Calculated properties

Calculations on a-Al2O3–HfO2–SiO2 (25 mol% Al2O3, 47.5 mol% HfO2, 27.5 mol% SiO2) with r²SCAN with HSE06's shift (remark: a learned potential made the glass) yield a theoretical Tauc gap of 5.84 eV and a refractive index at 633 nm of 1.814.
Calculations on a-Zr0.53Hf0.47O1.63N0.24 with r²SCAN with HSE06's shift (remark: a learned potential made the glass) yield a theoretical Tauc gap of 3.90 eV and a refractive index at 633 nm of 2.273.
Calculations on a-HfO2–ZrO2–Y2O3–TiO2 (38.2 mol% HfO2, 37.1 mol% ZrO2, 12.4 mol% Y2O3, 12.4 mol% TiO2) with r²SCAN with HSE06's shift (remark: a learned potential made the glass) yield a theoretical Tauc gap of 4.56 eV and a refractive index at 633 nm of 2.115.
With r²SCAN with HSE06's shift, we obtain for a-ZrO2–Ta2O5–La2O3 (75.8 mol% ZrO2, 16.1 mol% Ta2O5, 8.1 mol% La2O3) (remark: a learned potential made the glass) a theoretical Tauc gap of 5.00 eV and a refractive index at 633 nm of 2.157.
Calculations on a-HfO2–Y2O3–Al2O3–SiO2 (63.3 mol% HfO2, 15.8 mol% Y2O3, 10.8 mol% Al2O3, 10.1 mol% SiO2) with r²SCAN with HSE06's shift (remark: a learned potential made the glass) yield a theoretical Tauc gap of 5.74 eV and a refractive index at 633 nm of 1.956.
With r²SCAN with HSE06's shift, we obtain for a-Al2O3–TiO2–HfO2 (25 mol% Al2O3, 47.5 mol% TiO2, 27.5 mol% HfO2) (remark: a learned potential made the glass) a theoretical Tauc gap of 4.28 eV and a refractive index at 633 nm of 2.061.
Calculations on a-SiO2–MgO–B2O3 (43.7 mol% SiO2, 41.4 mol% MgO, 14.9 mol% B2O3) with r²SCAN with HSE06's shift (remark: a learned potential made the glass) yield a theoretical Tauc gap of 6.32 eV and a refractive index at 633 nm of 1.554.
With r²SCAN with HSE06's shift, we obtain for a-SnO2–SiO2–In2O3 (55.4 mol% SnO2, 31.6 mol% SiO2, 13 mol% In2O3) (remark: a learned potential made the glass) a theoretical Tauc gap of 2.98 eV and a refractive index at 633 nm of 1.897.
With r²SCAN with HSE06's shift, we obtain for a-Zr0.71Hf0.29O1.06N0.62 (remark: a learned potential made the glass) a theoretical Tauc gap of 3.32 eV and a refractive index at 633 nm of 2.452.
Calculations on a-B2O3–BaO–SiO2 (44.9 mol% B2O3, 47.8 mol% BaO, 7.2 mol% SiO2) with r²SCAN with HSE06's shift (remark: a learned potential made the glass) yield a theoretical Tauc gap of 6.18 eV and a refractive index at 633 nm of 1.627.
With r²SCAN with HSE06's shift, we obtain for a-As35Se34S31 (remark: a learned potential made the glass; this method failed a lab check: Tauc gap, between like materials) a theoretical Tauc gap of 1.77 eV.
With r²SCAN with HSE06's shift, we obtain for a-ZrO2–HfO2–BaO (65 mol% ZrO2, 27 mol% HfO2, 8 mol% BaO) (remark: a learned potential made the glass) a theoretical Tauc gap of 5.19 eV and a refractive index at 633 nm of 2.094.
With r²SCAN with HSE06's shift, we obtain for a-ZrO2-Sc2O3 (molar ratio 90.1:9.9) (remark: a learned potential made the glass) a theoretical Tauc gap of 5.13 eV and a refractive index at 633 nm of 2.182.
Calculations on a-Si0.61B0.39O1.25N0.37 with r²SCAN with HSE06's shift (remark: a learned potential made the glass) yield a theoretical Tauc gap of 5.45 eV and a refractive index at 633 nm of 1.565.
Calculations on a-GeO2-ZnO (molar ratio 89:11) with r²SCAN with HSE06's shift (remark: a learned potential made the glass) yield a theoretical Tauc gap of 4.42 eV and a refractive index at 633 nm of 1.675.
With r²SCAN with HSE06's shift, we obtain for amorphous Zr42Al32Bi26 oxide (remark: a learned potential made the glass) a theoretical Tauc gap of 4.14 eV and a refractive index at 633 nm of 2.132.